{"compound": "the reaction Rh(EtCp)(cod)* → Rh(cod)* + (EtCp)* on Rh(111) precovered with 7.6 O per nm²", "system": "1.57 nm² cell, cod: 1,5-cyclooctadiene", "method": "harmonic transition-state theory on rev-vdW-DF2", "remark": "this method missed its lab check on clean surfaces' barriers; the layer has a lower arrangement that the search missed; the layer rearranges into a higher form than its reference, and a lower one may exist; the search may have missed a lower arrangement of the layer; any barrier to entering the layer is left out; the saddle is mainly another motion than the bond's breaking; may be too fast, as any rise to the separated fragments isn't counted", "log10 of the reactive uptake coefficient at 300 °C, excluding site blocking by the layer": -4.9}
{"compound": "HCOOH* → HCOO* + H* on Cp-precovered Ru(0001) (1.3 Cp/nm²)", "system": "A = 1.59 nm²", "method": "harmonic transition-state theory on r2SCAN+rVV10//rev-vdW-DF2", "remark": "the same calculation in rev-vdW-DF2 missed its lab check on clean surfaces' barriers; any barrier to entering the layer is left out", "log10 of the reactive uptake coefficient at 300 °C, excluding site blocking by the layer": 0.0}
{"compound": "the reaction MoBr4* → MoBr3* + Br* on Mo(110) precovered with 3.6 C2H5 per nm²", "system": "1.12 nm² cell", "method": "harmonic transition-state theory on RPBE//rev-vdW-DF2", "remark": "the saddle has no imaginary mode on a rigid slab; an earlier saddle may be higher; may be too fast, as any rise to the separated fragments isn't counted; further bonds break past the saddle", "log10 of the reactive uptake coefficient at 300 °C, excluding site blocking by the layer": 0.0}
{"compound": "splitting of Co(CH2CHCH2)(CO)3* into Co(CO)3* and CH2CHCH2* on the silicon-terminated (111) face of CoSi2 already carrying 8.1 adsorbed hydrogen atoms per square nanometer", "system": "A = 1.49 nm²", "method": "harmonic transition-state theory on rev-vdW-DF2", "remark": "this method missed its lab check on clean surfaces' barriers; the layer has a lower arrangement that the search missed; a lower path may have been missed; any barrier to entering the layer is left out; may be too fast, as any rise to the separated fragments isn't counted", "log10 of the reactive uptake coefficient at 300 °C, excluding site blocking by the layer": -0.1}
{"compound": "decomposition of Si2Cl6* to SiCl2SiCl3* + Cl* over silicon-terminated NbSi2(10-12) with preadsorbed bromine (5.2 atoms/nm²)", "system": "A = 1.53 nm²", "method": "harmonic transition-state theory on rev-vdW-DF2", "remark": "this method missed its lab check on clean surfaces' barriers; DFT didn't follow the whole path; may be too fast, as any rise to the separated fragments isn't counted", "log10 of the reactive uptake coefficient at 300 °C, excluding site blocking by the layer": -8.7}
{"compound": "reaction AlH(CH3)2* → Al(CH3)2* + H* on Al-terminated γ-TiAl(110) precovered with 7.3 I per nm²", "system": "A = 1.37 nm²", "method": "harmonic transition-state theory on rev-vdW-DF2", "remark": "this method missed its lab check on clean surfaces' barriers; the layer has a lower arrangement that the search missed; the surface itself rearranges; counts from the reactant's rearranged layer; the search may have missed a lower arrangement of the layer; may include a further rebuilding of the surface; the barrier may be too low, as DFT didn't follow the whole path; any barrier to entering the layer is left out", "log10 of the reactive uptake coefficient at 300 °C, excluding site blocking by the layer": -0.7}
{"compound": "dissociation step *IrCl(CO)3 → *IrCl(CO)2 + *CO on Zn/Ir(111) with 15.5 Zn atoms per nm² already on the surface", "system": "A = 1.03 nm²", "method": "harmonic transition-state theory on optB88-vdW//rev-vdW-DF2", "remark": "the same calculation in rev-vdW-DF2 missed its lab check on clean surfaces' barriers; the barrier may be too high, as the path starts above the reactants' lowest state; the path may rise further; only an estimate, as no saddle converged; may be too fast, as any rise to the separated fragments isn't counted; further bonds break past the saddle", "log10 of the reactive uptake coefficient per gas-surface collision at T = 300 °C": -3.9}
{"compound": "the reaction NiCp(NO)* → Ni(cyclo[CCHCHCHCH])(NO)* + H* on Al-terminated NiAl(100)", "method": "harmonic transition-state theory on r2SCAN+rVV10//rev-vdW-DF2", "remark": "the same calculation in rev-vdW-DF2 missed its lab check on barriers; it probably has a faster way to split", "log10 of the reactive uptake coefficient per gas-surface collision at T = 300 °C": 0.0}
{"compound": "the reaction SiHCl3* → SiCl3* + H* on Si-terminated C54-TiSi2(111) precovered with 3.9 (Cp) per nm²", "system": "1.82 nm² cell", "method": "harmonic transition-state theory on RPBE//rev-vdW-DF2", "remark": "the layer has a lower arrangement that the search missed; DFT didn't follow the whole path; the saddle is mainly another motion than the bond's breaking; may be too fast, as any rise to the separated fragments isn't counted", "log10 of the reactive uptake coefficient at 300 °C, excluding site blocking by the layer": -26.2}
{"compound": "the reaction ScCp3* → ScCp2* + (Cp)* on Al/Sc-terminated Al3Sc(111) precovered with 3.4 C2H5 per nm²", "system": "2.03 nm² cell", "method": "harmonic transition-state theory on optB88-vdW//rev-vdW-DF2", "remark": "the same calculation in rev-vdW-DF2 missed its lab check on clean surfaces' barriers; the layer rearranges into a higher form than its reference, and a lower one may exist; any barrier to entering the layer is left out; only an estimate, as no saddle converged; may be too fast, as any rise to the separated fragments isn't counted", "log10 of the reactive uptake coefficient at 300 °C, excluding site blocking by the layer": 0.0}